Simulation summary

RPBE gives Th4AlGe(211) surface (I422, #97) (remark: on the ThAl side of (211), nearest to Al and Th) a barrier to splitting gaseous N2 in RPBE of 0.03 eV.
r2SCAN+rVV10 predicts that a (31-42) slab of Ga3O3(PO4) (R3m, #160) (remark: may be polar) has a surface energy of 1.74 J/m2.